ZnInGaO4 (IGZO) [R3m], P at the Ga position, ordered model, q = +2, n_def = 1×10²⁰ cm⁻³, T = 300 K, BTE-RTA without phonon-carrier scattering
functional: r2SCAN + T-matrix and Boltzmann transport
remark: this method missed its lab check on dopants that give free carriers; the defect's scattering is probably a little low; the real, disordered material conducts heat much less well
phonon mean free path (MFP) at which cumulative κ reaches 50% of the total: 190 nm